Crystal	Symmetry	Case	Method	Result
Mg2ZnTe3	Cc, no. 9	temperature: 300, grain: 20, mass of: Mg, mass: 88.9	Boltzmann equation in the hybrid HSE06, with Mg's mass set to 88.9	4ph share of the total scattering rate of heat-carrying phonons at 300 K (HSE06 phonon BTE, mass substitution on one element) 15.1 %; Λ50% of κL accumulation (300 K, BTE, HSE06, one element's mass changed) 179.4 nm; lattice thermal conductivity along the a axis at 300 K from the Boltzmann transport equation using HSE06, with the mass of one element altered 7.82 W/m·K; HSE06 phonon thermal conductivity in the b direction at 300 K from Boltzmann transport theory with one element's mass artificially altered 7.12 W/m·K; lattice thermal conductivity along the c axis at 300 K (BTE, HSE06) with the atomic mass of one element altered 7.73 W/m·K; average lattice thermal conductivity at 300 K for a grain size of 20 nm (BTE, HSE06, atomic mass of one element changed) 1.76 W/m·K
ordered Mg0.2Zn0.8O	P3m1, no. 156	temperature: 300, mass of: Mg, mass: 65.4	Boltzmann equation in the hybrid HSE06, with Mg's mass set to 65.4	4ph share of the total scattering rate of heat-carrying phonons at 300 K (HSE06 phonon BTE, mass substitution on one element) 9.4 %; Λ50% of κL accumulation (300 K, BTE, HSE06, one element's mass changed) 151.6 nm; lattice thermal conductivity along the a axis at 300 K from the Boltzmann transport equation using HSE06, with the mass of one element altered 46.70 W/m·K; HSE06 phonon thermal conductivity in the b direction at 300 K from Boltzmann transport theory with one element's mass artificially altered 46.70 W/m·K; lattice thermal conductivity along the c axis at 300 K (BTE, HSE06) with the atomic mass of one element altered 34.82 W/m·K